Calculated properties

Within HSEsol, the (100) surface of PrSF (P4/nmm) (5.8 Å film) is found to have a largest spin moment on one atom of 1.967 μB.

Within B3LYP, Rb2PuCl6 (P-3m1, #164) is found to have a calculated gap between filled and empty levels of 3.135 eV and a largest spin moment on one atom of 4.227 μB.

The Ti_{Cr} defect (site 2 of 2) in MgCr4S8 (R-3m, #166) (1 in every 8 substituted) was studied in r²SCAN+rVV10, where its substitution energy equals -2.1 eV.

Within HSE06, Mg4N2HF (Imma) is found to have a mean distance from H to its 6 nearest neighbours of 2.387 Å.

a (0 0 1)-oriented MoSn2O6 surface (P42/mnm, #136) (t_film = 4.9 Å) was studied in MACE-MPA-0 (machine-learned potential), where its surface energy equals 1.5 J/m2.

Ca2LaFe3O9 (P-3m1, #164) was studied in PBEsol+DMFT, where its largest lasting moment of a d shell in the paramagnet equals 3.941 μB and its largest instantaneous moment of a d shell equals 4.073 μB.

CrAsS4 (C2/m, #12) was studied in rVV10, where its shear modulus (Hill average) equals 18.30 GPa, its Young's modulus (Hill average) equals 46.69 GPa, its highest zone-centre vibration of the computed cell equals 399.6 cm⁻¹, its largest spin moment on one atom equals 2.627 μB and its Poisson's ratio (Hill average) equals 0.276.

The V_{S}^{0} defect (next to 1 Co and 3 Ni) in FeCoNi4S8 (I-4m2, #119) (supercell of 28 atoms) was studied in LDA, where its density of states within about 0.4 eV of the Fermi level equals 0.621 states/eV per atom.

Within r2SCAN, Ba2CaPd3Bi4 (P-4m2, #115) is found to have a lattice constant a of 4.865 Å and a lattice constant c of 12.14 Å.

Within optB86b-vdW, a (10-11)-oriented La2Pd6Sn surface (P-3m1, #164) (t_film = 7.7 Å) is found to have a density of states within about 0.2 eV of the Fermi level of 0.446 states/eV per atom.

Within HSE06, a (100)-cut slab of CaNiCN (film thickness ~9 Å, plane indexed on the ordered lattice, Sr replacing the outermost Ca atoms) is found to have a density of states within about 0.2 eV of the Fermi level of 0.344 states/eV per atom.

Within HSE06+D3(BJ), the Bi_{Mo} defect (site 1 of 2) in TaMo3Se6Te2 (P-6m2, #187) (1 in every 12 substituted) (remark: doubtful: the cells may differ in a second way, such as a distortion that only some of them made, so their differences needn't come from the stated change) is found to have a density of states within about 0.4 eV of the Fermi level of 0.295 states/eV per atom.

The Zr_{Cu} defect (site 2 of 2) in Cu2ZnGeTe4 (I-4, #82) (1 in every 8 substituted) was studied in LDA (remark: doubtful: it includes the strain energy of another functional's geometry), where its substitution energy equals 0.2 eV.

Zr4Os (P-1) was studied in r2SCAN, where its bulk modulus equals 115 GPa.

A neutral Pt vacancy (site 1 of 7) in Pt11Al5 (P2/m) (32-atom cell, Pt-rich) was studied in PBEsol, where its formation energy equals 1.9 eV.

Within N12-SX, the Cl_{F} defect (2-fold site) in a sheet of PtOF2 (1 in every 16 substituted) is found to have a calculated widest gap near the Fermi level of 2.420 eV and a calculated gap between filled and empty levels of 2.420 eV.

Within PBEsol, Ca2ScCu9 (C2/m) is found to have a formation energy of -0.1 eV/atom.

Within HSE06, the V_{Ru}^{0} defect in LiSr3Ru2O9 (P-3, #147) (pure-element reservoirs, 45-atom supercell) (remark: doubtful: it includes the strain energy of another functional's geometry) is found to have a formation energy of 7.9 eV.

Ga6Se5S (Cm, #8) was studied in rVV10, where its formation energy equals -0.6 eV/atom.

Within WC, the V_{Au}^{0} defect (6-fold site) in Au5AgGa2 (I4/mcm, #140) (supercell of 32 atoms) is found to have a density of states within about 0.4 eV of the Fermi level of 0.278 states/eV per atom.

Within r2SCAN, the (010) surface of Y2RhSn (P21/m) (3.9 Å film) is found to have a mean distance to the nearest neighbour of 2.618 Å, a distance between the film's outermost nuclei of 2.162 Å and a shortest distance between two atoms of 2.540 Å.

Se substituting for S in a sheet of YZnPS (1 in 8) was studied in r²SCAN+D3(BJ)-ATM, where its ionization energy equals 6.5 eV.

Ni substituting for Pt in TaPtCuZn (F-43m) (1 in 8) was studied in PBEsol, where its density of states within about 0.4 eV of the Fermi level equals 0.400 states/eV per atom.

Pd2Au2Al (I4/mmm, #139) was studied in SOGGA, where its density of states within about 0.4 eV of the Fermi level equals 0.311 states/eV per atom.

The Te_{P} defect (site 3 of 7) in Ga6AlP7 (R3m, #160) (1 in every 21 substituted) was studied in r2SCAN, where its lattice constant a equals 3.884 Å, its lattice constant c equals 66.43 Å, its mean distance from the doped site to its 4 nearest neighbours equals 2.662 Å and its change in volume per atom equals 1.957 %.

Within LDA, the Bi_{Ga} defect in wolframite-type GaTaO4 (P2/c, #13) (1 in every 4 substituted) (remark: doubtful: it includes the strain energy of another functional's geometry) is found to have a substitution energy of 2.8 eV.

Within r2SCAN, a (11-20)-oriented LiSnBr3 surface (R3c, #161) (t_film = 7.2 Å) is found to have a calculated band gap of 3.4 eV.

Within LDA, LuMoN3 (R3c, #161) (remark: doubtful) is found to have a hole mass (harmonic mean over directions) of 1.784 m_e.

The (110) surface of Mg2Y3In (P4/mmm) (8.0 Å film) was studied in r²SCAN+D3(BJ)-ATM, where its surface energy equals 1.2 J/m2.

Within r2SCAN, a (1 0 0)-oriented Sn3Ge2Si surface (I-4m2, #119) (H-terminated 6.5 Å slab) is found to have a surface energy relative to the bulk and H2 molecules of 0.386 J/m².

Within LDA (VWN), Cd substituting for Ga in Mg2Rh5GaB2 (P4/mbm) (1 in 4) is found to have a density of states within about 0.4 eV of the Fermi level of 0.314 states/eV per atom.

A neutral Ba vacancy in Ba2ZnAl7 (P-4m2) (40-atom cell) was studied in r2SCAN, where its density of states within about 0.4 eV of the Fermi level equals 0.334 states/eV per atom.